Simulation summary

LAK on r2SCAN geometries predicts that a Zn atom (bonded to 5 O; to 4 O without the defect; 2.34 Å from the defect) at an O vacancy holding one H (charge -1; as H on metal; the missing O was bonded to 2 In and 2 Zn; nearest metals Zn at 1.8 Å, In at 2.0 Å, Zn at 2.3 Å, In at 2.7 Å and In at 3.7 Å) in In-Ga-Zn oxide (amorphous, 5:1:6 metal atomic ratio) (remark: such values missed their lab check; a learned potential made the glass; it may ionize in a larger cell; metals trap two of the electrons, and in HSE06 such forms are almost never as stable as charge +1) has a ⁶⁷Zn NMR quadrupolar coupling parameter C_Q of 34.3 MHz.
LAK on r2SCAN geometries predicts that a Zn atom (bonded to 5 O; 2.70 Å from the defect) at interstitial H (charge +1; as a hydroxyl; nearest metals Ga at 2.4 Å, Zn at 2.5 Å, Zn at 2.7 Å, Zn at 2.8 Å and Ga at 2.9 Å) in InGaZnO₄ in the amorphous phase (remark: such values missed their lab check; a learned potential made the glass; includes a lasting rearrangement of the glass) has a ⁶⁷Zn NMR quadrupolar coupling parameter C_Q of -18.1 MHz.
LAK on r2SCAN geometries predicts that a Zn atom (bonded to 4 O; 3.85 Å from the defect) at interstitial H (charge -1; as H on metal; nearest metals In at 1.9 Å, In at 1.9 Å, Ga at 2.7 Å, Zn at 3.0 Å and Zn at 3.0 Å) in In-Ga-Zn oxide (amorphous, 3:1:1 metal atomic ratio) (remark: such values missed their lab check; a learned potential made the glass; usually not the lowest form at this charge; includes a lasting rearrangement of the glass; the sign means little, as η is near 1) has a ⁶⁷Zn NMR quadrupolar coupling parameter C_Q of 26.1 MHz.
LAK on r2SCAN geometries predicts that a Zn atom (bonded to 4 O; 3.84 Å from the defect) at an O vacancy (charge +2; the missing O was bonded to 3 In and 2 Zn; nearest metals Zn at 2.2 Å, In at 2.4 Å, In at 2.4 Å, Zn at 2.4 Å and In at 2.6 Å) in amorphous ternary oxide containing indium and zinc in a mole ratio of 1 to 2 (remark: such values missed their lab check; a learned potential made the glass) has a ⁶⁷Zn NMR quadrupolar coupling parameter C_Q of 32.0 MHz.
LAK on r2SCAN geometries gives a Zn atom (bonded to 4 O at 1.98 to 2.15 Å) in amorphous In-Zn oxide (In:Zn = 1:3) (defect-free, quenched sample 1) (remark: such values missed their lab check; a learned potential made the glass) a ⁶⁷Zn NMR quadrupolar coupling parameter C_Q of 17.2 MHz.
r2SCAN meta-GGA predicts that a Zn atom (bonded to 4 O at 1.91 to 2.07 Å) (the higher in coupling of 2 such) in amorphous ternary oxide containing indium and zinc in a mole ratio of 1 to 1 (defect-free, melt-quenched sample 4) (remark: such values missed their lab check; a learned potential made the glass) has a ⁶⁷Zn NMR quadrupolar coupling parameter C_Q of 20.6 MHz and an electric field gradient asymmetry parameter of 0.74.
LAK on r2SCAN geometries gives a Zn atom (bonded to 4 O; 3.29 Å from the defect) at an O vacancy holding one H (charge -1; as H on metal; the missing O was bonded to 1 In, 1 Ga and 2 Zn; nearest metals Zn at 1.6 Å, In at 1.6 Å, Zn at 2.1 Å, Zn at 2.4 Å and Ga at 2.9 Å) in In-Ga-Zn oxide (amorphous, 1:1:4 metal atomic ratio) (remark: such values missed their lab check; a learned potential made the glass; it may ionize in a larger cell; metals trap two of the electrons, and in HSE06 such forms are almost never as stable as charge +1) a ⁶⁷Zn NMR quadrupolar coupling parameter C_Q of 13.4 MHz.
LAK on r2SCAN geometries gives a Zn atom (bonded to 4 O at 1.89 to 2.05 Å) in In-Ga-Zn oxide (amorphous, 1:3:6 metal atomic ratio) (defect-free, melt-quenched sample 3) (remark: such values missed their lab check; a learned potential made the glass) a ⁶⁷Zn NMR quadrupolar coupling parameter C_Q of 15.1 MHz.
r2SCAN meta-GGA predicts that a Zn atom (bonded to 4 O; 2.86 Å from the defect) at an O vacancy holding two H (charge 0; as two H on metals; the missing O was bonded to 2 Ga and 1 Zn; nearest metals Ga at 1.7 Å, Zn at 1.9 Å, Ga at 2.9 Å, Zn at 3.4 Å and Zn at 3.6 Å) in amorphous ternary oxide containing gallium and zinc in a mole ratio of 1 to 5 (remark: such values missed their lab check; a learned potential made the glass; includes a lasting rearrangement of the glass) has a ⁶⁷Zn NMR quadrupolar coupling parameter C_Q of 18.8 MHz and an electric field gradient asymmetry parameter of 0.84.
LAK on r2SCAN geometries predicts that a Zn atom (bonded to 6 O; to 5 O without the defect; 3.70 Å from the defect) at interstitial H (charge -1; as H on metal; nearest metals Zn at 1.6 Å, Zn at 1.8 Å, Zn at 2.8 Å, Zn at 3.2 Å and Ga at 3.3 Å) in amorphous Ga-Zn oxide (Ga:Zn = 1:2) (remark: such values missed their lab check; a learned potential made the glass; usually not the lowest form at this charge; includes a lasting rearrangement of the glass; the sign means little, as η is near 1) has a ⁶⁷Zn NMR quadrupolar coupling parameter C_Q of 13.6 MHz.
HSE06 on r2SCAN geometries predicts that a Zn atom (bonded to 4 O; 3.05 Å from the defect) at interstitial H (charge +1; as a hydroxyl; nearest metals Zn at 2.5 Å, Zn at 2.6 Å, In at 2.8 Å, Zn at 2.9 Å and Zn at 3.0 Å) in amorphous In-Ga-Zn oxide (In:Ga:Zn = 2:1:2) (remark: such values missed their lab check; a learned potential made the glass) has a ⁶⁷Zn NMR quadrupolar coupling parameter C_Q of 18.6 MHz.
HSE06 on r2SCAN geometries gives a Zn atom (bonded to 4 O; 3.66 Å from the defect) at an O vacancy holding two H (charge +2; as one H on metal and a hydroxyl; the missing O was bonded to 1 In, 1 Ga and 2 Zn; nearest metals In at 1.8 Å, Zn at 2.0 Å, Zn at 2.2 Å, Ga at 2.4 Å and Zn at 3.6 Å) in In-Ga-Zn oxide (amorphous, 2:1:1 metal atomic ratio) (remark: such values missed their lab check; a learned potential made the glass; the sign means little, as η is near 1) a ⁶⁷Zn NMR quadrupolar coupling parameter C_Q of 15.5 MHz.
r2SCAN with semicore states gives a Zn atom (bonded to 4 O at 1.98 to 2.09 Å) in amorphous ternary oxide containing gallium and zinc in a mole ratio of 1 to 1 (defect-free, melt-quenched sample 1) (remark: such values missed their lab check; a learned potential made the glass) a ⁶⁷Zn NMR quadrupolar coupling parameter C_Q of 7.7 MHz.
LAK on r2SCAN geometries gives a Zn atom (bonded to 5 O at 1.99 to 2.14 Å) in In-Ga-Zn oxide (amorphous, 4:2:3 metal atomic ratio) (defect-free, melt-quenched sample 1) (remark: such values missed their lab check; a learned potential made the glass) a ⁶⁷Zn NMR quadrupolar coupling parameter C_Q of -10.3 MHz.